Simulation summary

Compound, Symmetry, System, Method, Remark, Result
parallel bilayer of HfS2 in AbC CaB stacking, -, "sites lettered from the bottom, anions in capitals", optB86b-vdW, not checked against measurements; sensitive to the choice of valence shells, bilayer energy minus that of the AbC AbC stacking sequence 74.28 meV per unit cell; vdW gap d_vdW (atomic plane to atomic plane) 3.495 Å
atomic fluorine adsorbed on a freestanding monolayer of gray arsenic, -, -, hybrid DFT (HSE06), "such sites, shapes and spins missed their lab check", N_↑ − N_↓ (q = +1) 0.0 μB; shortest F–As interatomic distance at charge +1 1.74 Å; elevation of the fluorine atom above the sheet's outer plane of atoms with charge +1 1.13 Å; Bader charge of F for the defect in charge state +1 -0.69 e; N_↑ − N_↓ (q = 0) 1 μB; shortest F–As interatomic distance at charge 0 1.81 Å
model 2 of an amorphous SiO₂ film on amorphous InGaZnO₄, -, Si atom (bonded to 4 O at 1.61 to 1.62 Å; 6.1 Å into the amorphous SiO2 from the interface) in a stack, HSE06 ΔSCF, atoms' shifts narrowly missed their lab check; one small model of the interface; the frozen core made Si's shifts 12% too large in test molecules, Si 2p CLS vs. mean BE inside a-SiO₂ 0.22 eV
hydrolytic cleavage of the Si–H bond in SiHF₂-H in liquid water, -, "3 further explicit waters, in pure water, an alternative to the lowest path found, associative path", DLPNO-CCSD(T)/CBS//B3LYP-D4 plus ωB97M-V/SMD solvation, "this method missed its lab check; rough, as a constrained structure stands in for a saddle", ΔG‡ at 25 °C (maximum rise in G from the reactants or any prior minimum) 80.3 kJ/mol
the gas-phase dissociative ionization e⁻ + InEt2Cl → InEt2 + Cl⁺ + 2 e⁻, -, -, B2GP-PLYP-D3(BJ)//ωB97X-D3(BJ), not checked against measurements, minimum energy thermochemically required for the reaction at 0 K 17.20 eV
clean Si(001)-(2×1) with rebonded SB steps, -, "reaction SiH2Cl2(g) → SiHCl2* + H* (dissociative adsorption) at two neighbouring rebonded atoms at a step's foot (bare Si and bare Si), 4.73 nm² cell", HSE06-D3(BJ)//r²SCAN+rVV10, "r2SCAN+rVV10 missed its lab check on barriers; the steps were kept buckled, though a level form with spins is lower in some methods", activation barrier relative to the adsorbed state 0.21 eV; ΔE_TS with reactants at infinite separation as reference -0.63 eV; max(E_j − E_i) over all states i and later states j of the reaction path 0.21 eV
"methylated amorphous SiO2 (a model of SiOCH), with 2.8 Si-CH3 and 1.4 OH per nm², carrying the product of Ru(chd)(CO)3 → Ru(chd)(CO)2* + CO", -, "reaction Ru(chd)(CO)2* + H2 → Ru(chd)(CO)2(H2) (which leaves the surface), 1.45 nm² cell, gas at 10 Pa", transition-state theory on r²SCAN+rVV10, not checked against measurements; one patch of a glass that a learned potential made; the slab may have a lower form, "activation energy of the reaction from the adsorbed state, from the local Arrhenius slope at 250 °C 0.35 eV; log10 of the pre-exponential factor for the reaction from the adsorbed state in s⁻¹ at 250 °C 12.0; log10 of the first-order rate constant for reaction of the adsorbed species, in s⁻¹, at 250 °C 8.7; log10 of the back-reaction rate constant in s⁻¹ at 250 °C 8.9; log10 of the reactive sticking probability at 250 °C -3.6"
m-phase ZrO₂(010) film between TiN(001) contacts with 5.5 added oxygen atoms per square nanometer, -, "La on Zr's site (2.8 Å into the monoclinic ZrO2(010) from the electrode's outer plane; nearest its centre are La at 0.0 Å, O at 2.2 Å and O at 2.3 Å) in a stack", PBEsol on r²SCAN geometries, atoms' shifts narrowly missed their lab check; one small model of the interface; includes a wider rearrangement of the stack, "change in initial-state O 1s binding energy caused by the defect at one atom 2.2 Å from its centre -0.24 eV; defect-induced chemical shift of the oxygen 1s binding energy (initial state, one atom, lower-valued of 2 environments at 2.3 Å from the defect centre) -0.34 eV; defect-induced chemical shift of the oxygen 1s binding energy (initial state, one atom, higher-valued of 2 environments at 2.3 Å from the defect centre) -0.23 eV; change in initial-state O 1s binding energy caused by the defect at one atom 2.4 Å from its centre -0.19 eV; change in initial-state O 1s binding energy caused by the defect at one atom 2.5 Å from its centre -0.11 eV; change in initial-state O 1s binding energy caused by the defect at one atom 2.6 Å from its centre -0.23 eV"
amorphous In-Zn-O with In:Zn = 1:3, -, "In atom (with a share of the trapped electrons; neighbours O at 2.10, 2.17, 2.19 and 2.23 Å; nearest metal In at 2.88 Å; 3.65 Å from the defect) at interstitial H (charge -1; as a hydroxyl; nearest metals Zn at 2.3 Å, Zn at 2.3 Å, Zn at 2.4 Å, Zn at 2.5 Å and Zn at 2.7 Å)", r²SCAN ΔSCF, "not checked against measurements; a learned potential made the glass; it may ionize in a larger cell; metals trap two of the electrons, and in HSE06 such forms are almost never as stable as charge +1; includes a lasting rearrangement of the glass; without the cell's charged background, about 0.2 eV higher per unit of positive charge", In 3d XPS binding energy shift vs. the mean over In atoms in the defect-free film -0.39 eV
the gas-phase ion-pair formation e⁻ + HfCp2Cl → HfCpCl⁺ + Cp⁻ + e⁻, -, -, r²SCAN-D4//ωB97X-D3(BJ), not checked against measurements, minimum energy thermochemically required for the reaction at 0 K 9.24 eV
H₂O₂ + Sn(OH)₃(OIn(OH)₂(H₂O)) → Sn(OH)₃(OOH) + In(OH)₃(H₂O) (in water), -, "undissociated molecules at 1 mol/L in pure water, no explicit solvent", ωB97M-V/SMD//B3LYP-D4, checked against only a few measurements, Gibbs free energy of reaction at 25 °C 19.0 kJ/mol; electronic reaction energy ΔE 42.2 kJ/mol
titanium trialuminide (Al₃Ti), I4/mmm, "freestanding nanowire (growth direction [110], diameter 0.61 nm), D022 structure, 10 atoms per repeat, as Al7Ti3", RPBE on rescaled r²SCAN geometries, this method missed its lab check on elements' work functions, work function Φ 3.81 eV
P2* → 2 P* on Ir(211), -, -, harmonic transition-state theory on optB88-vdW//rev-vdW-DF2, the same calculation in rev-vdW-DF2 missed its lab check on barriers, "log10(k_rev/s⁻¹) at 300 °C, per site at unit coverages 0.1"
the reaction NiCp2* → Ni(Cp)* + (Cp)* on Ni-terminated δ-Ni2Si(100) (axes b < a < c) precovered with 6.4 CH3 per nm², -, 1.57 nm² cell, rev-vdW-DF2, this method missed its lab check on clean surfaces' barriers; a lower path may have been missed; DFT didn't follow the whole path, activation barrier relative to the adsorbed reactant 1.67 eV; transition-state energy referenced to the vapor-phase reactant 0.74 eV
CoSi2, -, "(223) surface, fluorite structure, unreconstructed, terrace ending in a whole Si-Co-Si layer, vicinal to (111), lowest-energy edge termination in PBEsol at midway chemical potentials, whose least coordinated atom is Si with 5 neighbours, with 1 more Si atom per period than the crystal and its terraces would have", r²SCAN+rVV10 on rescaled PBEsol geometries, not checked against measurements, E_surf (chemical potentials midway between the pure elements' limits) 2.15 J/m2
gas-phase dissociation InH2(SMe)⁺ → InH(SMe) + H⁺, -, -, ωB97M-V//ωB97X-D3(BJ), not checked against measurements, ΔE of dissociation at 0 K 8.00 eV